Simulation summary

formula	space group	case	functional	result
NaInO2	R-3m	-	DFT-r2SCAN	average net Bader charge per Na atom 0.87 e; average net Bader charge per In atom 1.87 e; average net Bader charge per O atom -1.37 e
Na3Pu2ZrS6	C2/m	-	DFT-r2SCAN	dNN(Zr–S) 2.63 Å; dNN(Pu–S) 2.79 Å; dNN(Na–S) 2.86 Å
Rh2IrAu	P4/mmm, No. 123	-	DFT-r2SCAN	avg. Im ε_inter for λ from 800 to 2500 nm 96
Fe6Ni5Ir	Cmmm, No. 65	-	DFT-r2SCAN	magnitude of the spin contribution to the iron magnetic moment in the presence of SOC 3.00 μB; magnitude of the spin contribution to the nickel magnetic moment in the presence of SOC 0.79 μB; magnitude of the spin contribution to the iridium magnetic moment in the presence of SOC 0.55 μB; total ms (with SOC) 21.46 μB per formula unit
CsMnF4·2H2O	C2/c, No. 15	-	r²SCAN+U	absolute value of eQV_zz/h at the manganese nucleus 39.7 MHz; Mn NQR frequency ν_NQR (highest line) 11.9 MHz; principal component of the electric field gradient at the oxygen site -13.4 ×10²¹ V/m²; quadrupole asymmetry parameter for oxygen 0.74; absolute value of eQV_zz/h at the oxygen nucleus 8.31 MHz; O NQR frequency ν_NQR (highest line) 2.29 MHz
AuAs2	C2/c, No. 15	-	DFT-r2SCAN	ħω_p 4.50 eV; rms electron group velocity at EF 6.54 ×10⁵ m/s; resistivity–mean free path product (ρλ) 17.6 ×10⁻¹⁶ Ω m²; minimum plasma energy ħω_p 2.35 eV; Drude plasma energy (maximum over directions) 5.62 eV; ρλ product along the best axis 11.9 ×10⁻¹⁶ Ω m²
SrMgNi	Immm, No. 71	-	DFT-r2SCAN	Re(ε) at 633 nm -7.7; imaginary part of the dielectric function at 633 nm 15
ScHfAu	P4mm, No. 99	-	DFT-r2SCAN	volume 20.6 Å³/atom
LiUI6	P-31m, No. 162	-	r²SCAN+rVV10	formation energy from the elements -1.03 eV per atom
YMgPtAg	F-43m, No. 216	-	DFT-r2SCAN	interband contribution to ε2 at 0.5 eV 55; interband contribution to ε2 at 0.75 eV 56; interband contribution to ε2 at 1 eV 18; interband contribution to ε2 at 1.25 eV 9.6; interband contribution to ε2 at 1.5 eV 6.9; interband contribution to ε2 at 2 eV 5.7
C30H18N4O6	P1	-	r²SCAN+rVV10 shifted to the HSE06 gap	calculated onset energy in excess of the band gap Eg 0.05 eV; threshold energy for direct absorption of 10 per micrometer 2.87 eV; direct contribution to the absorption coefficient at 589 nm 0.00 per μm; ideal solar cell efficiency η (thickness L = 0.5 μm, direct absorption) 7.5 %
AgBiW2O8	I-4, No. 82	-	DFT-HSE06	calculated energy gap 3.88 eV
RbEu2Br5	I4/mcm, No. 140	-	r²SCAN+rVV10	magnetization M 1.75 Bohr magnetons per atom
Cs3AuTe2	R-3c	-	r²SCAN+rVV10	splitting of the top two valence bands 0.00 eV
Na2CaRuO4	Imma, No. 74	-	DFT-r2SCAN	hole effective mass along the a axis 0.89 m0; hole effective mass along b 4.1 m0
SrPd3AgAu	P-6m2, No. 187	-	DFT-r2SCAN	Sr 4d projected DOS at the Fermi level (states/eV per Sr atom) 0.14; Pd 4d projected DOS at the Fermi level (states/eV per Pd atom) 0.44; Ag 4d projected DOS at the Fermi level (states/eV per Ag atom) 0.042; Au 5d projected DOS at the Fermi level (states/eV per Au atom) 0.085
Au7Ga	Fm-3m, No. 225	-	DFT-r2SCAN	450 nm reflectance 52 %; 550 nm reflectance 63 %; 633 nm reflectance 72 %; 650 nm reflectance 73 %
Au6InSn	I4/mmm, No. 139	-	DFT-r2SCAN	ħω_p 6.92 eV; rms electron group velocity at EF 10.4 ×10⁵ m/s; resistivity–mean free path product (ρλ) 11.2 ×10⁻¹⁶ Ω m²; minimum plasma energy ħω_p 6.69 eV; Drude plasma energy (maximum over directions) 7.03 eV; ρλ product along the best axis 11.0 ×10⁻¹⁶ Ω m²
ZnSnTeO6	P-31c, No. 163	-	DFT-r2SCAN	mean Zn Bader volume 8.3 Å3; mean Sn Bader volume 10.2 Å3; mean Te Bader volume 8.3 Å3; mean O Bader volume 12.3 Å3
NiCu5Zn2	Pbam, No. 55	-	DFT-r2SCAN	interband contribution to ε2 at 0.5 eV 142; interband contribution to ε2 at 0.75 eV 49; interband contribution to ε2 at 1 eV 26; interband contribution to ε2 at 1.25 eV 18; interband contribution to ε2 at 1.5 eV 19; interband contribution to ε2 at 2 eV 15
BaMgAgAl	R3m, No. 160	-	DFT-r2SCAN	formation energy from the elements -0.18 eV per atom
Na2TlRuCl8	P2/m, No. 10	-	r²SCAN+rVV10	magnitude of the spin contribution to the ruthenium magnetic moment in the presence of SOC 0.72 μB
LiBaInF6	P-31c, No. 163	-	DFT-r2SCAN	Ba 5p orbital occupancy per atom 5.9; occupied Ba 5p band center relative to the valence band maximum -8.16 eV; In 5s orbital occupancy per atom 0.4; occupied In 5s band center relative to the valence band maximum -3.49 eV; In 5p orbital occupancy per atom 0.5; occupied In 5p band center relative to the valence band maximum -2.02 eV
RhIrBr6	C2, No. 5	193Ir Mössbauer spectrum	r²SCAN+rVV10	Ir Mössbauer isomer shift with respect to iridium metal -1.70 mm/s